{"compound": "MgZn7Se8", "space_group": "F-43m, #216", "system": "As_i, ordered phase of the alloy", "method": "DD-RSH-CAM", "remark": "the guest may have taken a host atom's site", "nearest-neighbor As-Se distance (charge state +3) [Å]": 2.38}
{"compound": "cristobalite-like germanium diselenide", "space_group": "I-42d, #122", "system": "As_i", "method": "HSE06", "remark": "this charge state isn't settled", "nearest-neighbor As-Se distance (charge state +3) [Å]": 2.63, "nearest-neighbor As-Se distance (charge state +2) [Å]": 2.61, "nearest-neighbor As-Se distance (charge state +1) [Å]": 2.38}